Computed values

| compound | case | theory | remark | ΔE$_{vac}$ (adsorbate-covered minus adsorbate-free surface) [eV] |
|---|---|---|---|---|
| am-HfO$_2$ with a surface OH concentration of 6.7 per nm² | reacted Si(nPr)Cl3 (split into C3H7Cl2Si (on O) and Cl (on Hf)), at a coverage of 0.84/nm² | r²SCAN on r²SCAN+rVV10 geometries | one small patch, and a learned potential made the glass; other products may be lower | 0.45 |